formula, system, method, remark, "transition-state destabilization relative to the clean surface, both energies referenced to the gas (positive = less stable) [eV]"
SiH(CH3)3* dissociating to Si(CH3)3* + H* on Ru(0001) at 3.1 Me-amd/nm², "1.59 nm² cell, Me-amd: N,N'-dimethylacetamidinate", rev-vdW-DF2, "this method missed its lab check on clean surfaces' barriers; the barrier may be too high, as the path starts above the reactants' lowest state; the clean surface's cell may differ in width; the clean surface's value is doubtful", 1.04
reaction chd* → cyclo[CH2CHCHCHCHCH]* + H* on Rh(111) precovered with 2.5 Me-amd per nm², "1.57 nm² cell, Me-amd: N,N'-dimethylacetamidinate, chd: 1,3-cyclohexadiene", optB88-vdW//rev-vdW-DF2, the same calculation in rev-vdW-DF2 missed its lab check on clean surfaces' barriers; the clean surface's cell may differ in width; the clean surface's value is doubtful, 0.76
elementary step MoCl5* → MoCl4* + Cl* on CO-covered Mo(110) with 5.3 preadsorbed CO per nm², 1.12 nm² cell, optB88-vdW//rev-vdW-DF2, the same calculation in rev-vdW-DF2 missed its lab check on clean surfaces' barriers; the clean surface's value is doubtful, 0.66
elementary step Ir(CH2CHCH2)3* → Ir(CH2CHCH2)2(CH2CHCH)* + H* on CH2CHCH2-covered Ir(111) with 1.9 preadsorbed CH2CHCH2 per nm², 1.61 nm² cell, rev-vdW-DF2, this method missed its lab check on clean surfaces' barriers; the clean surface was searched harder than the layer; it binds differently on the clean surface, 0.82